First-principles data

According to ωB97M-V/SMD//B3LYP-D4 with 12 explicit outer waters plus a DLPNO-CCSD(T) correction found without them, [Pt(NH3)(H2O)3]²⁺(aq) + NH3(aq) ⇌ [Pt(NH3)2(H2O)2]²⁺(aq) + H2O (remark: the same calculation in ωB97M-V/SMD missed its lab check; the method's mean absolute error on like measurements is 2.3 log units) has a log10 of the stability constant at 25 °C of 13.3. According to r²SCAN+rVV10, a polar o-phase (Pca21) ZrO2 (101) film with 8 layers of metal ions and vacuum on both sides (1 adsorbed H2O per face in a 37 Å² cell, negative face given 1 H⁺ taken from the positive face, polar direction c) (remark: not checked against measurements) has a γ_surf (mean of both faces, relative to the crystal and free H2O at 0 K) of 1.02 J/m^2, a ΔE vs. bulk m-phase (P21/c) and free H2O at 0 K of 329.1 meV per cation, a bulk energy difference ΔE, parent phase minus monoclinic (P21/c) phase of 34.8 meV per cation and a H2O adsorption energy per cell relative to the bare film (negative = favorable) of -5.211 eV. According to r²SCAN+rVV10, pseudomorphic Os on Pd(111) (3 monolayers) (remark: the program warned about an electronic state; the slab's magnetism may be an artefact) has a work function of 5.42 eV, a shortest distance between the first layer and substrate Pd atoms of 2.73 angstrom, a Bader charge per atom in the first layer of 0.04 e, an abs(μ_spin) per atom (Hirshfeld, top layer) of 0.01 Bohr magnetons and a d-band center of the top layer relative to the Fermi level of -1.65 eV. At the HISS level, the Vac_Ge-C_Ge associate in diamond-cubic Ge in Fd-3m (net magnetization 1 μB (q = -1), 2 μB (q = -2)) (remark: the spin is unsure; such barriers missed their lab check, and real ones can be far lower) shows an activation barrier for capture of an electron at charge -1, Marcus model of 0.30 eV and a Marcus barrier for hole capture in charge state -2 of 0.43 eV. At the HSE06 on r²SCAN geometries level, a Zn atom (bonded to 4 O; 3.61 Å from the defect) at an O vacancy holding one H (charge -1; as H on metal; the missing O was bonded to 2 Ga and 1 Zn; nearest metals Ga at 2.0 Å, Ga at 2.2 Å, In at 2.6 Å, Zn at 2.6 Å and Ga at 3.3 Å) in amorphous InGaZnO4 of low density (5.24 g/cm³) (remark: such values missed their lab check; a learned potential made the glass; it may ionize in a larger cell; metals trap two of the electrons, and in HSE06 such forms are almost never as stable as charge +1) shows a C_Q(⁶⁷Zn) of 23.2 MHz. According to r²SCAN+rVV10//PBE0-D3(BJ), the gas-phase reaction Al(CH3CH(CH2)CH3)2(acac) → Al(CH3CH(CH2)CH3)(CH3CHCH2)(acac) + CH3 (acac: acetylacetonate) (remark: not checked against measurements) has a reaction enthalpy at 298 K of 309.2 kJ/mol. According to RPBE ΔSCF on r²SCAN+rVV10 geometries, a surface Ta atom (bonded to 5 N, and to Si of the adsorbate; 0.6 Å below the adsorbate-free surface's top heavy atom) beside reacted SiHCl3 (split into Cl2HSi (on Ta) and Cl (on Ta)) on clean, distorted cubic TaN(100) surface (surface concentration Γ = 0.65 nm⁻²) (remark: its lab check passed, but had no case like this; the thin slab distorts; the surface is metastable, as it has a lower form; the slab is probably too thin, so it may be 0.4 eV off; other products may be lower) has a ΔE_B(Ta 4f7/2) relative to the substrate line of -0.42 eV. According to GGA-PBEsol, CoSi2 in Fm-3m (fluorite structure, uniaxial tension along [210], all other stress components relaxed) has a σ_true at 1% tensile strain of 1.76 GPa, a σ_true at 2.5% tensile strain of 4.31 GPa, a σ_true at 5% tensile strain of 8.27 GPa, a σ_true at 7.5% tensile strain of 11.9 GPa and a σ_true at 10% tensile strain of 15.2 GPa.